Relaxed structures from a DFT study of a Si dangling bond (backed by three Si) near the interface of HfSiO4 on Si(001)

They can include metastable forms and reference structures, such as a clean host or a free molecule. Learned potentials proposed many of the starting structures, and made any amorphous part.

A reaction's end (H5Hf19O88SSi123, net moment 1 μB), relaxed in r2SCAN:
236
Lattice="10.8885 0 0 0 10.8885 0 -1.2979 0.0441 32.6726" pbc="T T T"
O 9.251 1.446 0.14
O 1.208 3.953 0.063
O 3.598 6.828 0.065
Si 4.832 5.785 0.427
Si 5.63 10.261 0.436
Si 0.252 5.239 0.45
Si 8.106 2.515 0.626
Si 7.439 8.67 0.615
Si 10.355 0.362 0.683
Si 2.286 2.902 0.742
Si 2.555 7.936 0.719
Si 9.327 4.201 1.722
Si 6.481 1.256 1.758
Si 6.455 6.893 1.782
Si 3.844 9.548 1.843
Si 3.848 4.17 1.898
Si 9.192 9.589 1.877
Si 1.046 1.431 2.036
Si 1.105 6.743 2.054
Si 5.195 2.707 3.143
Si 7.891 5.512 3.079
Si 2.471 0.018 3.221
Si 10.563 8.194 3.214
Si 7.858 0.047 3.27
Si 10.582 2.868 3.278
Si 5.129 8.173 3.268
Si 2.509 5.449 3.378
Si 6.564 4.113 4.489
Si 3.807 1.41 4.568
Si 9.225 1.45 4.59
Si 9.192 6.843 4.556
Si 1.082 9.55 4.561
Si 6.5 9.558 4.609
Si 1.08 4.125 4.674
Si 3.824 6.854 4.685
Si 5.148 0.051 5.949
Si 10.614 0.061 5.907
Si 7.879 2.797 5.943
Si 5.217 5.458 5.932
Si 10.577 5.516 5.949
Si 2.444 2.737 5.973
Si 2.426 8.224 5.976
Si 7.864 8.198 5.954
Si 1.071 1.387 7.327
Si 6.517 1.424 7.29
Si 3.819 4.126 7.288
Si 9.239 4.144 7.322
Si 6.528 6.833 7.336
Si 1.053 6.866 7.309
Si 3.789 9.59 7.331
Si 9.248 9.585 7.27
Si 7.882 0.052 8.631
Si 2.437 5.495 8.631
Si 2.432 0.049 8.703
Si -0.288 2.771 8.676
Si 5.172 2.783 8.654
Si 7.892 5.492 8.703
Si -0.293 8.236 8.652
Si 5.151 8.212 8.681
Si 3.818 1.439 10.014
Si 9.21 1.408 10.021
Si 1.097 4.145 10.016
Si 6.51 4.132 10.048
Si 3.765 6.85 10.029
Si 9.254 6.884 10.029
Si 1.058 9.563 10.042
Si 6.538 9.588 10.023
Si -0.318 0.042 11.366
Si 5.18 0.086 11.368
Si 2.487 2.81 11.375
Si 7.847 2.752 11.411
Si -0.263 5.522 11.367
Si 5.138 5.506 11.388
Si 2.41 8.201 11.415
Si 7.891 8.226 11.4
Si 1.097 1.412 12.629
Si 9.238 4.16 12.675
Si 6.499 6.868 12.736
Si 3.812 9.607 12.688
Si 6.477 1.418 12.831
Si 3.828 4.157 12.806
Si 1.06 6.845 12.814
Si 9.234 9.59 12.784
Si -0.227 2.8 13.933
Si 2.43 0.069 14.008
Si 7.831 5.45 14.054
Si 5.183 8.306 14.086
Si 7.855 0.04 14.164
Si 5.132 2.795 14.248
Si 2.482 5.514 14.183
Si -0.33 8.207 14.169
Si 9.313 1.482 15.284
Si 1.07 4.088 15.412
Si 9.055 6.881 15.444
Si 1.146 9.589 15.414
Si 3.639 1.422 15.51
Si 3.863 6.961 15.461
Si 6.578 4.127 15.596
Si 6.492 9.602 15.609
Si -0.146 0.224 16.614
Si -0.495 5.35 16.555
Si 8.358 2.989 16.811
Si 2.749 8.537 16.833
Si 4.875 10.833 16.815
Si 1.994 2.481 16.905
Si 7.337 7.785 16.885
Si 5.819 5.887 17
O 9.42 4.193 17.196
O 0.87 1.312 17.387
O 3.866 9.649 17.508
H 9.955 10.364 17.623
O 0.32 6.218 17.654
H 4.548 5.748 17.771
O 5.35 0.836 18.113
O 8.248 2.063 18.121
O 2.115 8.176 18.296
O 2.386 2.969 18.396
O 7.723 8.019 18.442
S 7.02 5.185 18.789
Hf 0.586 7.144 19.328
O 3.142 0.599 19.618
Si 4.771 0.969 19.613
H 5.932 5.015 19.562
O 9.929 8.495 19.803
O -0.308 0.391 19.857
Hf 3.212 9.374 19.935
Hf 8.851 1.674 19.978
Hf 1.499 2.03 19.976
O 9.823 5.832 19.995
O -0.115 3.209 20.127
O 4.154 7.672 20.119
Hf 8.179 7.211 20.248
O 7.505 0.349 20.294
O 5.057 2.407 20.27
O 4.273 4.98 20.3
O 1.925 6.212 20.361
O 1.279 9.171 20.354
Si -0.23 9.781 20.535
O 5.195 10.494 20.458
O 8.356 3.559 20.57
Si 9.746 4.347 20.74
Si 3.486 6.332 20.784
O 2.649 3.108 21.128
Si 4.185 3.548 21.07
O 7.571 8.917 21.228
Si 6.624 10.304 21.423
O 7.003 6.192 21.693
O 1.38 0.894 21.897
O 9.339 1.593 22.127
O 3.175 9.728 22.07
O -0.624 9.845 22.097
O -0.847 4.699 22.3
O 9.269 7.293 22.291
O 3.607 6.535 22.358
O 4.873 3.842 22.535
O 6.919 0.5 22.647
O 5.733 9.195 22.597
Si 2.665 0.262 22.732
O 3.831 1.325 22.93
Si 8.011 1.609 23.13
Hf 7.355 7.945 23.146
Si 9.675 6.005 23.2
Hf -0.185 0.348 23.333
Hf 6.557 5.002 23.344
O 7.308 3.041 23.381
Hf 4.154 8.154 23.363
O 5.746 6.93 23.929
O 8.273 5.826 24.041
O 2.097 7.979 24.047
O 1.855 10.871 24.122
Hf 4.581 2.637 24.23
O 0.04 6.206 24.177
O 8.892 0.941 24.365
O 7.884 9.066 24.63
Si 1.347 6.8 24.89
O 5.664 1.233 25.033
O -0.226 9.985 24.982
O 5.62 4.343 25.186
O 2.436 5.631 25.206
O 3.994 9.198 25.185
O 3.012 3.078 25.348
Hf 1.752 9.406 25.745
Hf 8.852 10.259 25.793
Si 2.526 4.363 26.21
O 0.977 7.648 26.222
Si 5.913 1.054 26.597
Si 4.539 9.24 26.713
O 7.45 0.632 26.92
O -1.054 1.149 26.947
O 1.066 4.258 26.935
O 5.668 8.14 27.084
O 5.064 10.698 27.133
Hf 5.711 4.393 27.224
O 1.22 10.612 27.237
O 5.64 2.461 27.307
O 3.587 4.592 27.449
O 8.973 9.124 27.411
O 3.166 9.063 27.537
O 7.627 4.704 27.736
Si 0.211 0.759 27.817
O 1.129 2.003 28.399
Si 5.805 7.628 28.643
Hf 8.412 1.079 28.671
O 5.188 6.123 28.657
Hf 0.6 4.083 28.781
O 9.571 3.197 28.883
Si 8.473 8.868 28.915
Si 8.65 4.589 28.985
O 7.386 7.654 29.031
O 3.532 0.833 29.065
O -0.919 5.601 29.061
O -0.588 0.286 29.183
O 5.252 3.786 29.54
O 7.844 10.25 29.467
Si 2.306 1.685 29.582
O 1.625 5.708 29.639
O 4.908 8.546 29.604
Hf 3.68 5.031 29.699
Hf 3.353 9.764 29.662
O 7.181 2.059 29.784
O -1.081 8.499 29.828
O 2.407 3.298 29.896
O 1.619 8.767 29.931
O 7.726 4.539 30.328
Si 6.552 3.385 30.423
Hf 0.185 7.012 30.394
O 1.57 0.67 30.621
Hf 0.195 10.097 30.743
O 3.981 5.385 31.588
O 3.852 10.265 31.559
O -0.952 6.108 31.719
H 6.569 8.313 31.919
O 6.11 3.19 31.958
O -1.044 10.797 32.043
O 0.401 8.428 32.061
H 1.698 2.244 32.326

A reaction's end (H5Hf19O88SSi123, net moment 1 μB), relaxed in r2SCAN:
236
Lattice="10.8885 0 0 0 10.8885 0 -1.2979 0.0441 32.6726" pbc="T T T"
O 9.276 1.451 0.132
O 1.246 3.954 0.051
O 3.629 6.837 0.066
Si 4.856 5.787 0.424
Si 5.652 10.258 0.426
Si 0.279 5.229 0.452
Si 8.129 2.515 0.626
Si 7.467 8.671 0.603
Si 10.374 0.366 0.688
Si 2.321 2.9 0.734
Si 2.575 7.937 0.711
Si 9.361 4.192 1.723
Si 6.513 1.248 1.755
Si 6.492 6.889 1.772
Si 3.873 9.543 1.837
Si 3.883 4.166 1.893
Si 9.22 9.585 1.873
Si 1.08 1.43 2.03
Si 1.14 6.735 2.051
Si 5.236 2.705 3.136
Si 7.932 5.512 3.073
Si 2.51 0.018 3.215
Si 10.602 8.193 3.206
Si 7.893 0.043 3.27
Si 10.622 2.863 3.278
Si 5.166 8.168 3.262
Si 2.549 5.446 3.375
Si 6.612 4.105 4.481
Si 3.855 1.405 4.56
Si 9.27 1.44 4.589
Si 9.239 6.838 4.55
Si 1.128 9.543 4.553
Si 6.542 9.549 4.607
Si 1.126 4.118 4.673
Si 3.872 6.844 4.684
Si 5.196 0.047 5.945
Si -0.223 0.052 5.903
Si 7.93 2.791 5.939
Si 5.274 5.447 5.927
Si 10.628 5.513 5.945
Si 7.916 8.191 5.947
Si 2.499 2.731 5.966
Si 2.476 8.219 5.971
Si 1.136 1.373 7.317
Si 6.573 1.414 7.287
Si 3.88 4.113 7.285
Si 9.297 4.136 7.316
Si 6.592 6.819 7.326
Si 1.109 6.858 7.308
Si 3.844 9.581 7.327
Si 9.306 9.571 7.266
Si 7.944 0.04 8.623
Si 2.511 5.494 8.622
Si 2.489 0.036 8.704
Si -0.214 2.766 8.658
Si 5.229 2.767 8.657
Si 7.958 5.485 8.703
Si -0.235 8.226 8.657
Si 5.218 8.199 8.664
Si 3.883 1.414 10.023
Si 9.295 1.394 9.993
Si 1.18 4.135 9.997
Si 6.571 4.125 10.04
Si 3.841 6.849 10.024
Si 9.323 6.869 10.043
Si 1.125 9.546 10.049
Si 6.605 9.564 10.009
Si -0.249 0.032 11.363
Si 5.244 0.038 11.362
Si 7.937 2.741 11.364
Si 2.557 2.804 11.372
Si -0.153 5.516 11.357
Si 5.208 5.504 11.388
Si 2.497 8.198 11.423
Si 7.95 8.215 11.408
Si 1.172 1.401 12.627
Si 9.337 4.14 12.623
Si 3.888 9.588 12.739
Si 6.583 1.38 12.754
Si 3.902 4.148 12.802
Si 1.181 6.819 12.827
Si 6.553 6.866 12.757
Si 9.307 9.577 12.782
Si -0.179 2.767 13.918
Si 2.52 0.115 14.036
Si 7.967 5.451 13.988
Si 5.271 2.763 14.137
Si -0.204 8.215 14.136
Si 7.906 0.019 14.151
Si 2.574 5.478 14.241
Si 5.203 8.247 14.165
Si 9.363 1.456 15.282
Si 1.109 4.039 15.403
Si 9.206 6.872 15.384
Si 1.229 9.615 15.417
Si 6.716 4.096 15.469
Si 3.776 1.546 15.586
Si 6.542 9.6 15.616
Si 3.931 6.867 15.657
H 4.02 2.85 16.484
Si -0.138 0.174 16.626
Si -0.437 5.317 16.571
Si 5.901 5.948 16.636
Si 8.405 2.983 16.771
Si 7.474 7.745 16.775
Si 1.928 2.435 16.948
Si 2.769 8.547 16.864
Si 4.92 10.841 16.858
O 9.435 4.197 17.212
O 0.808 1.278 17.474
O 3.888 9.66 17.525
H 9.946 10.277 17.595
O 0.365 6.182 17.68
O 8.187 2.082 18.087
O 5.347 0.838 18.174
O 2.069 8.239 18.317
O 2.304 2.968 18.425
O 7.729 7.871 18.381
S 6.396 5.465 18.677
H 5.985 4.199 18.84
Hf 0.516 7.198 19.32
O 3.074 0.624 19.621
Si 4.699 0.997 19.641
O 9.846 8.536 19.811
O -0.408 0.428 19.869
O 9.708 5.871 19.942
Hf 8.756 1.714 19.963
Hf 1.394 2.034 19.988
Hf 3.134 9.408 19.964
O -0.219 3.232 20.107
O 4.052 7.705 20.198
O 7.416 0.386 20.299
O 4.964 2.454 20.269
O 4.096 5.002 20.319
Hf 8.109 7.247 20.261
O 1.794 6.3 20.435
O 1.193 9.227 20.361
O 8.235 3.621 20.473
Si -0.319 9.82 20.549
O 5.11 10.53 20.503
Si 9.634 4.383 20.683
Si 3.371 6.356 20.834
Si 4.072 3.581 21.081
O 2.548 3.092 21.156
O 7.497 8.947 21.213
Si 6.55 10.334 21.437
O 6.948 6.213 21.674
O 1.305 0.898 21.909
O 9.26 1.644 22.116
O 3.1 9.748 22.095
O -0.719 9.882 22.108
O 9.926 4.726 22.248
O 9.204 7.325 22.275
O 3.522 6.527 22.411
O 4.793 3.866 22.536
O 5.677 9.218 22.607
O 6.86 0.521 22.661
Si 2.596 0.286 22.753
O 3.769 1.34 22.942
Si 7.946 1.64 23.13
Si 9.604 6.024 23.172
Hf 7.294 7.973 23.154
Hf -0.253 0.378 23.343
Hf 6.483 5.03 23.324
O 7.23 3.068 23.37
Hf 4.084 8.173 23.357
O 5.691 6.95 23.918
O 8.206 5.86 24.023
O 2.026 8.003 24.046
O -0.013 6.205 24.134
O 1.788 10.902 24.144
Hf 4.541 2.655 24.229
O 8.833 0.977 24.366
O 7.823 9.092 24.635
Si 1.277 6.811 24.874
O 5.629 1.252 25.032
O -0.29 10.008 24.981
O 5.577 4.367 25.182
O 2.372 5.651 25.205
O 3.937 9.2 25.178
O 2.973 3.101 25.345
Hf 1.693 9.411 25.747
Hf 8.795 10.286 25.798
Si 2.486 4.385 26.209
O 0.894 7.656 26.205
Si 5.866 1.069 26.598
Si 4.493 9.243 26.704
O 7.404 0.656 26.933
O 1.03 4.268 26.94
O 9.794 1.159 26.953
O 5.625 8.143 27.069
O 5.025 10.7 27.116
Hf 5.677 4.406 27.217
O 1.169 10.608 27.245
O 5.58 2.475 27.305
O 3.552 4.616 27.443
O 8.937 9.151 27.412
O 3.122 9.068 27.531
O 7.599 4.703 27.728
Si 0.171 0.767 27.822
O 1.101 2.007 28.393
Si 5.776 7.634 28.629
Hf 8.377 1.086 28.683
O 5.167 6.127 28.65
Hf 0.571 4.085 28.786
O 9.541 3.201 28.886
Si 8.444 8.879 28.916
O 3.516 0.842 29.047
Si 8.621 4.596 28.978
O 7.358 7.664 29.013
O -0.947 5.607 29.055
O -0.621 0.302 29.194
O 5.223 3.791 29.547
O 7.814 10.256 29.479
Si 2.288 1.688 29.566
O 1.599 5.708 29.643
O 4.881 8.554 29.59
Hf 3.656 5.037 29.696
Hf 3.331 9.776 29.661
O 7.148 2.069 29.79
O -1.106 8.504 29.823
O 2.384 3.3 29.888
O 1.603 8.765 29.922
O 7.698 4.554 30.321
Si 6.527 3.399 30.429
Hf 0.163 7.013 30.388
O 1.566 0.657 30.6
Hf 0.183 10.092 30.732
O 3.985 5.386 31.579
O 3.858 10.273 31.553
O -0.955 6.1 31.72
H 6.602 8.314 31.909
O 6.114 3.201 31.971
O -1.031 10.791 32.049
O 0.407 8.419 32.056
H 1.733 2.239 32.319
